PBEsol in Quantum ESPRESSO on r2SCAN+rVV10 geometries predicts that a free-standing (001) film of 7 cation layers cut from monoclinic (P21/c) HfO2 (bare) (remark: not checked against measurements) has a surface energy (mean of both faces) of 1.69 J/m².